| Crystal | Case | Functional | Remark | Vertical emission energy if radiative (hole capture at charge +1) [eV] | Vertical photoionization energy (hole release from charge +2) [eV] |
|---|---|---|---|---|---|
| m-hafnium(IV) oxide | substitutional Tc on the Hf site, net spin moment: 1 μB for charge +2, 2 μB for charge +1 | DFT-HSE06 | the host also self-traps holes; such energies were too low in their lab check | 0.11 | 2.02 |